First-principles data

## RuOF<sub>4</sub>(a) + AlH<sub>3</sub>(a) → AlH<sub>3</sub>F(a) + RuOF<sub>3</sub>(a) on a Ru(0001) surface
rev-vdW-DF2 results
Ru-F separation at the saddle point for the dissociating bond: 2.11 Å
forming F-Al bond distance at the TS: 2.52 Å
ν‡ (magnitude of the imaginary frequency, fixed slab): 89 cm-1
Bader charge on the adsorbate in the transition state (net): -1.20 e
E<sub>ZPE</sub>(TS) − E<sub>ZPE</sub>(IS): -0.01 eV